Computed values

Calculations on AlH3(N(CH3)3) adsorbed on Al-terminated Al3Ti(110) precovered with 6.4 I per nm² (surface cell area 1.4 nm²) with rev-vdW-DF2 (remark: an adsorbed state may be short-lived; the layer has a lower arrangement that the search missed) yield a net Bader charge on the adsorbate of -0.10 e, a work function change on adsorption of -1.06 eV and a highest harmonic wavenumber of the adsorbate of 3061 cm-1.
Calculations on Ir(cyclo[CCHCHCHCH]) adsorbed on Al/Ir-terminated IrAl(110) precovered with 4.9 AlCl per nm² (surface cell area 1.02 nm²) with rev-vdW-DF2 (remark: the layer rearranges into a higher form than its reference, and a lower one may exist; an adsorbed state may be short-lived) yield a net Bader charge on the adsorbate of -1.88 e, a work function change on adsorption of -0.61 eV and a highest harmonic wavenumber of the adsorbate of 3233 cm-1.
With rev-vdW-DF2, we obtain for Al-terminated Al3Ta(110) with 17.9 Ta per nm² preadsorbed plus a further adsorbed Ta atom (surface cell area 1.4 nm²) a net Bader charge on the adsorbate of -0.27 e, a work function change on adsorption of 0.05 eV and a highest harmonic wavenumber of the adsorbate of 136 cm-1.
Calculations on enol-form hfacH on a clean Al(111) surface (molecularly adsorbed at 0.91 per nm²) with r2SCAN+rVV10 (remark: some Bader basins are ill defined) yield a net Bader charge on the adsorbate of -1.82 e.
Calculations on Ta(NtBu)(NEt2)3 adsorbed on fluorinated bixbyite In2O3(111), with 3.4 bridging F per nm² (molecularly adsorbed at 0.56 per nm²) with r2SCAN+rVV10 (remark: a bond of the surface opens) yield a net Bader charge on the adsorbate of 0.37 e and a vacuum level shift on adsorption of -0.86 eV.
Calculations on CH3-precovered (6.5 nm⁻²), Si-terminated TaSi2(10-12) with adsorbed TaF5 (surface cell area 1.53 nm²) with rev-vdW-DF2 (remark: the surface itself rearranges) yield a net Bader charge on the adsorbate of -0.15 e, a work function change on adsorption of 0.34 eV and a highest harmonic wavenumber of the adsorbate of 687 cm-1.
Calculations on AsH3 adsorbed on bare AlN(10-10) (coverage 1.08 per nm², intact) with r2SCAN+rVV10 (remark: at best metastable, as a reacted form is lower in r2SCAN+rVV10) yield a net Bader charge on the adsorbate of -0.02 e and a vacuum level shift on adsorption of -0.65 eV.
With rev-vdW-DF2, we obtain for SiI2N(CH3)2* on Si/Ti-terminated Ti5Si3(0001) (remark: the program warned about an electronic state; some starts fell apart, so it may be short-lived) a net Bader charge on the adsorbate of -0.83 e, a work function change on adsorption (one adsorbate per 1.44 nm²) of -0.33 eV and a highest harmonic wavenumber of the adsorbate of 3032 cm-1.
Calculations on CH adsorbed on Ir(111) with an O precoverage of 9.7 nm⁻² (surface cell area 1.03 nm²) with rev-vdW-DF2 (remark: the layer rearranges into a higher form than its reference, and a lower one may exist; the search may have missed a lower arrangement of the layer) yield a net Bader charge on the adsorbate of -0.21 e, a work function change on adsorption of -0.27 eV and a highest harmonic wavenumber of the adsorbate of 3039 cm-1.
Calculations on SiH3Cl adsorbed on Si-terminated IrSi(011) (axes b < a < c) precovered with 10.2 F per nm² (1.57 nm² cell) with rev-vdW-DF2 (remark: the surface itself rearranges; the layer rearranges into a lower form than its reference; an adsorbed state may be short-lived; it may split as it lands; the layer has a lower arrangement that the search missed; the search may have missed a lower arrangement of the layer; may include a further rebuilding of the surface) yield a net Bader charge on the adsorbate of 0.18 e, a work function change on adsorption of -0.38 eV and a highest harmonic wavenumber of the adsorbate of 2240 cm-1.
With rev-vdW-DF2, we obtain for MoO2* on Mo3Si(110) (Si-terminated) with 11.8 O per nm² pre-adsorbed (surface cell area 1.35 nm²) (remark: the surface itself rearranges; the layer rearranges into a higher form than its reference, and a lower one may exist; the layer has a lower arrangement that the search missed) a net Bader charge on the adsorbate of -1.35 e, a work function change on adsorption of -0.08 eV and a highest harmonic wavenumber of the adsorbate of 706 cm-1.
Calculations on aniline adsorbed on bare 4H-SiC(11-20) (molecularly adsorbed at 0.93 per nm²) with r2SCAN+rVV10 yield a net Bader charge on the adsorbate of -1.42 e and a vacuum level shift on adsorption of -1.16 eV.
Calculations on Hf(N(CH3)2)3(NH3)Cp adsorbed on Hf/N-terminated HfN(100) with rev-vdW-DF2 (remark: some starts fell apart, so it may be short-lived) yield a net Bader charge on the adsorbate of -0.74 e, a work function change on adsorption (one adsorbate per 1.54 nm²) of 0.32 eV and a highest harmonic wavenumber of the adsorbate of 3447 cm-1.
Calculations on Si-terminated NiSi2(111) with 6.9 I per nm² preadsorbed plus a further adsorbed I atom (surface cell area 1.15 nm²) with rev-vdW-DF2 yield a net Bader charge on the adsorbate of -0.38 e, a work function change on adsorption of -0.07 eV and a highest harmonic wavenumber of the adsorbate of 128 cm-1.
Calculations on MoO2F2 adsorbed on Mo(110) precovered with 10.7 Si per nm² (1.12 nm² cell) with rev-vdW-DF2 (remark: the surface itself rearranges; an adsorbed state may be short-lived) yield a net Bader charge on the adsorbate of -1.91 e, a work function change on adsorption of 0.45 eV and a highest harmonic wavenumber of the adsorbate of 666 cm-1.
With rev-vdW-DF2, we obtain for Ni(dmap)2 adsorbed on Al/Ni-terminated NiAl(110) precovered with 21.9 Ni per nm² (1.64 nm² cell, dmap: 1-dimethylamino-2-propoxide) a net Bader charge on the adsorbate of -0.25 e, a work function change on adsorption of -1.77 eV and a highest harmonic wavenumber of the adsorbate of 3061 cm-1.